DFT results

According to r2SCAN, AuZr2S4 in Fd-3m has an unscreened free-carrier plasma energy ħω_p of 2.87 eV, a lowest plasmon energy of 18.84 eV, an absorptance averaged over the solar spectrum in the opaque limit of 66 %, a visible light transmittance of a 10 nm film of 38 % and a mean imaginary part of the interband dielectric function from 800 to 2500 nm of 2.3. According to r2SCAN, V3Cr2Ga in P4/mmm has an unscreened free-carrier plasma energy ħω_p of 2.55 eV, a minimum unscreened ħω_p over polarizations of 0.80 eV, a lowest plasmon energy of 17.01 eV, an absorptance averaged over the solar spectrum in the opaque limit of 44 %, a visible light transmittance of a 10 nm film of 14 % and a hyperbolic bandwidth of 0.00 eV. At the r2SCAN level, NiCu3Zn4 in P4/mmm shows an unscreened free-carrier plasma energy ħω_p of 8.14 eV, a minimum unscreened ħω_p over polarizations of 7.81 eV, a lowest plasmon energy of 11.51 eV, a plasmonic figure of merit −ε′/ε″ at 633 nm of 1.8, an absorptance averaged over the solar spectrum in the opaque limit of 23 % and a visible light transmittance of a 10 nm film of 44 %. According to r2SCAN, LaY4Al5 in P4/mmm has an unscreened free-carrier plasma energy ħω_p of 3.21 eV, a minimum unscreened ħω_p over polarizations of 2.49 eV, a lowest plasmon energy of 13.19 eV, a plasmonic figure of merit −ε′/ε″ at 633 nm of 0.11, an absorptance averaged over the solar spectrum in the opaque limit of 41 % and a visible light transmittance of a 10 nm film of 17 %. At the r2SCAN level, MgZr3 in P4/mmm shows an unscreened free-carrier plasma energy ħω_p of 4.12 eV, a minimum unscreened ħω_p over polarizations of 3.42 eV, a lowest plasmon energy of 15.37 eV, a plasmonic figure of merit −ε′/ε″ at 633 nm of 0.29, an absorptance averaged over the solar spectrum in the opaque limit of 37 % and a visible light transmittance of a 10 nm film of 22 %. At the r2SCAN level, MgAgGa6 in Cmmm shows an unscreened free-carrier plasma energy ħω_p of 8.70 eV, a minimum unscreened ħω_p over polarizations of 8.51 eV, a lowest plasmon energy of 13.03 eV, a plasmonic figure of merit −ε′/ε″ at 633 nm of 2.4, an absorptance averaged over the solar spectrum in the opaque limit of 11 % and a visible light transmittance of a 10 nm film of 12 %. At the r2SCAN level, Co3Ir in Pmmm shows an unscreened free-carrier plasma energy ħω_p of 6.33 eV, a minimum unscreened ħω_p over polarizations of 5.86 eV, a lowest plasmon energy of 20.93 eV, a plasmonic figure of merit −ε′/ε″ at 633 nm of 0.32, an absorptance averaged over the solar spectrum in the opaque limit of 31 % and a visible light transmittance of a 10 nm film of 18 %. At the r2SCAN level, BaAu2GaSn in P4/nmm shows an unscreened free-carrier plasma energy ħω_p of 4.67 eV, a minimum unscreened ħω_p over polarizations of 4.02 eV, a lowest plasmon energy of 10.86 eV, a plasmonic figure of merit −ε′/ε″ at 633 nm of 0.35, an absorptance averaged over the solar spectrum in the opaque limit of 39 % and a visible light transmittance of a 10 nm film of 28 %. According to r2SCAN, LaPdSbH in P3m1 has an unscreened free-carrier plasma energy ħω_p of 3.91 eV, a minimum unscreened ħω_p over polarizations of 3.06 eV, a lowest plasmon energy of 13.21 eV, an absorptance averaged over the solar spectrum in the opaque limit of 54 %, a visible light transmittance of a 10 nm film of 43 % and a hyperbolic bandwidth of 0.00 eV. According to r2SCAN, Ir2TaSi in Cmcm has an unscreened free-carrier plasma energy ħω_p of 3.74 eV, a minimum unscreened ħω_p over polarizations of 2.90 eV, a lowest plasmon energy of 23.51 eV, an absorptance averaged over the solar spectrum in the opaque limit of 47 %, a visible light transmittance of a 10 nm film of 16 % and a hyperbolic bandwidth of 0.00 eV. At the r2SCAN level, ScFeNi2C in P4/mmm shows an unscreened free-carrier plasma energy ħω_p of 3.23 eV, a minimum unscreened ħω_p over polarizations of 3.04 eV, a lowest plasmon energy of 10.63 eV, an absorptance averaged over the solar spectrum in the opaque limit of 50 %, a visible light transmittance of a 10 nm film of 31 % and a hyperbolic bandwidth of 0.00 eV. At the r2SCAN level, SrCaZn3 in Cmcm shows an unscreened free-carrier plasma energy ħω_p of 4.56 eV, a minimum unscreened ħω_p over polarizations of 3.79 eV, a lowest plasmon energy of 10.27 eV, a plasmonic figure of merit −ε′/ε″ at 633 nm of 1.5, an absorptance averaged over the solar spectrum in the opaque limit of 26 % and a visible light transmittance of a 10 nm film of 45 %. At the r2SCAN level, CaNi3As2 in C2/m shows an unscreened free-carrier plasma energy ħω_p of 2.94 eV, a minimum unscreened ħω_p over polarizations of 2.46 eV, a lowest plasmon energy of 16.74 eV, a plasmonic figure of merit −ε′/ε″ at 633 nm of 0.10, an absorptance averaged over the solar spectrum in the opaque limit of 45 % and a visible light transmittance of a 10 nm film of 37 %. According to r2SCAN, CrCoPt2 in I4/mmm has an unscreened free-carrier plasma energy ħω_p of 4.14 eV, a plasmonic figure of merit −ε′/ε″ at 633 nm of 0.35, an absorptance averaged over the solar spectrum in the opaque limit of 34 %, a visible light transmittance of a 10 nm film of 18 % and a mean imaginary part of the interband dielectric function from 800 to 2500 nm of 55. At the r2SCAN level, Zr3Ti4 in P6_3/m shows an unscreened free-carrier plasma energy ħω_p of 2.28 eV, a minimum unscreened ħω_p over polarizations of 2.10 eV, a lowest plasmon energy of 9.45 eV, a plasmonic figure of merit −ε′/ε″ at 633 nm of 0.07, an absorptance averaged over the solar spectrum in the opaque limit of 37 % and a visible light transmittance of a 10 nm film of 17 %. According to r2SCAN, RhIrPt2 in P4/nmm has an unscreened free-carrier plasma energy ħω_p of 6.86 eV, a minimum unscreened ħω_p over polarizations of 5.70 eV, a plasmonic figure of merit −ε′/ε″ at 633 nm of 0.97, an absorptance averaged over the solar spectrum in the opaque limit of 18 %, a visible light transmittance of a 10 nm film of 12 % and a hyperbolic bandwidth of 0.00 eV. According to r2SCAN, ThIrGa in P-62m has an unscreened free-carrier plasma energy ħω_p of 3.24 eV, a minimum unscreened ħω_p over polarizations of 2.99 eV, a lowest plasmon energy of 15.21 eV, an absorptance averaged over the solar spectrum in the opaque limit of 44 %, a visible light transmittance of a 10 nm film of 26 % and a hyperbolic bandwidth of 0.00 eV. According to r2SCAN, CuAl in P4/nmm has an unscreened free-carrier plasma energy ħω_p of 7.16 eV, a minimum unscreened ħω_p over polarizations of 5.97 eV, a lowest plasmon energy of 15.66 eV, a plasmonic figure of merit −ε′/ε″ at 633 nm of 0.51, an absorptance averaged over the solar spectrum in the opaque limit of 29 % and a visible light transmittance of a 10 nm film of 15 %. According to r2SCAN, NbPd6Zn in P4/mmm has an unscreened free-carrier plasma energy ħω_p of 3.37 eV, a minimum unscreened ħω_p over polarizations of 2.46 eV, an absorptance averaged over the solar spectrum in the opaque limit of 39 %, a visible light transmittance of a 10 nm film of 10 %, a hyperbolic bandwidth of 0.00 eV and a mean imaginary part of the interband dielectric function from 800 to 2500 nm of 34. At the r2SCAN level, YCu2F8 in I422 shows an unscreened free-carrier plasma energy ħω_p of 0.77 eV, a minimum unscreened ħω_p over polarizations of 0.67 eV, a lowest plasmon energy of 0.86 eV, a photon-energy span of the clear window above the plasmon of 1.57 eV, an absorptance averaged over the solar spectrum in the opaque limit of 91 % and a visible light transmittance of a 10 nm film of 95 %. According to r2SCAN, W10Si3B3 in Fmm2 has an unscreened free-carrier plasma energy ħω_p of 4.21 eV, a minimum unscreened ħω_p over polarizations of 3.90 eV, a plasmonic figure of merit −ε′/ε″ at 633 nm of 0.66, an absorptance averaged over the solar spectrum in the opaque limit of 31 %, a visible light transmittance of a 10 nm film of 25 % and a hyperbolic bandwidth of 0.00 eV. At the r2SCAN level, SrIn3 in Cmcm shows an unscreened free-carrier plasma energy ħω_p of 4.89 eV, a minimum unscreened ħω_p over polarizations of 1.78 eV, a lowest plasmon energy of 10.82 eV, a plasmonic figure of merit −ε′/ε″ at 633 nm of 0.55, an absorptance averaged over the solar spectrum in the opaque limit of 31 % and a visible light transmittance of a 10 nm film of 22 %. At the r2SCAN level, ScNi2Zn in I4/mmm shows an unscreened free-carrier plasma energy ħω_p of 6.15 eV, a lowest plasmon energy of 6.41 eV, a plasmonic figure of merit −ε′/ε″ at 633 nm of 0.31, an absorptance averaged over the solar spectrum in the opaque limit of 37 %, a visible light transmittance of a 10 nm film of 33 % and a mean imaginary part of the interband dielectric function from 800 to 2500 nm of 19. According to r²SCAN+rVV10, ScZrSb2 in R-3m has an unscreened free-carrier plasma energy ħω_p of 4.17 eV, a minimum unscreened ħω_p over polarizations of 3.79 eV, a lowest plasmon energy of 16.28 eV, an absorptance averaged over the solar spectrum in the opaque limit of 54 %, a visible light transmittance of a 10 nm film of 33 % and a hyperbolic bandwidth of 0.00 eV. At the r2SCAN level, Ba2AuZn3Ga4 in P-4m2 shows an unscreened free-carrier plasma energy ħω_p of 4.86 eV, a minimum unscreened ħω_p over polarizations of 3.81 eV, a lowest plasmon energy of 10.98 eV, a plasmonic figure of merit −ε′/ε″ at 633 nm of 0.40, an absorptance averaged over the solar spectrum in the opaque limit of 37 % and a visible light transmittance of a 10 nm film of 29 %. According to r2SCAN, LaPt2InSi in P4/nmm has an unscreened free-carrier plasma energy ħω_p of 4.89 eV, a minimum unscreened ħω_p over polarizations of 4.17 eV, a lowest plasmon energy of 13.84 eV, an absorptance averaged over the solar spectrum in the opaque limit of 41 %, a visible light transmittance of a 10 nm film of 37 % and a hyperbolic bandwidth of 0.00 eV. According to r2SCAN, LaRu2RhB2 in Cmmm has an unscreened free-carrier plasma energy ħω_p of 4.33 eV, a minimum unscreened ħω_p over polarizations of 3.67 eV, a lowest plasmon energy of 13.52 eV, an absorptance averaged over the solar spectrum in the opaque limit of 46 %, a visible light transmittance of a 10 nm film of 29 % and a hyperbolic bandwidth of 0.00 eV. At the r2SCAN level, Rb2K2Hg2O in C2/m shows an unscreened free-carrier plasma energy ħω_p of 2.03 eV, a minimum unscreened ħω_p over polarizations of 0.84 eV, a lowest plasmon energy of 2.38 eV, a photon-energy span of the clear window above the plasmon of 0.00 eV, an absorptance averaged over the solar spectrum in the opaque limit of 63 % and a visible light transmittance of a 10 nm film of 69 %. At the r2SCAN level, VNi9Al2 in P4/mmm shows an unscreened free-carrier plasma energy ħω_p of 2.41 eV, a minimum unscreened ħω_p over polarizations of 2.03 eV, a lowest plasmon energy of 13.35 eV, a plasmonic figure of merit −ε′/ε″ at 633 nm of 0.33, an absorptance averaged over the solar spectrum in the opaque limit of 33 % and a visible light transmittance of a 10 nm film of 13 %. At the r2SCAN level, TiMo2Cr in F-43m shows an unscreened free-carrier plasma energy ħω_p of 5.36 eV, a lowest plasmon energy of 10.73 eV, an absorptance averaged over the solar spectrum in the opaque limit of 36 %, a visible light transmittance of a 10 nm film of 14 % and a mean imaginary part of the interband dielectric function from 800 to 2500 nm of 48. At the r2SCAN level, Mg6Ag2Al in Immm shows an unscreened free-carrier plasma energy ħω_p of 4.91 eV, a minimum unscreened ħω_p over polarizations of 4.66 eV, a lowest plasmon energy of 10.46 eV, a plasmonic figure of merit −ε′/ε″ at 633 nm of 1.7, an absorptance averaged over the solar spectrum in the opaque limit of 17 % and a visible light transmittance of a 10 nm film of 21 %. According to r2SCAN, Y2Pd3Cu2 in C2/m has an unscreened free-carrier plasma energy ħω_p of 3.92 eV, a minimum unscreened ħω_p over polarizations of 3.26 eV, a lowest plasmon energy of 8.43 eV, a plasmonic figure of merit −ε′/ε″ at 633 nm of 0.36, an absorptance averaged over the solar spectrum in the opaque limit of 38 % and a visible light transmittance of a 10 nm film of 33 %.